Computed values

low-density a-InGaZnO4 model with ρ = 4.75 g·cm⁻³, O atom (bonded to 2 In and 1 Ga at 1.82 to 2.24 Å), no defects, quench #7 / r²SCAN (remark: such values missed their lab check; a learned potential made the glass; the sign means little, as η is near 1) / electric quadrupole coupling constant C_Q of the O-17 nucleus -5.32 MHz / electric field gradient asymmetry parameter 0.90
LuRh3C (Pm-3m, #221), r²SCAN geometry / PBEsol + Boltzmann transport with a constant mean free path (remark: not checked against measurements) / Δρ⊥/ρ0 (orbital, averaged over three axes, Bλ = 100 T·nm) 1.6 % / Δρ⊥/ρ0 (orbital, averaged over three axes, Bλ = 1000 T·nm) 75 % / longitudinal orbital MR (three-axis average, field × mean free path = 100 T nm) 0.26 % / longitudinal orbital MR (three-axis average, field × mean free path = 1000 T nm) 2.6 %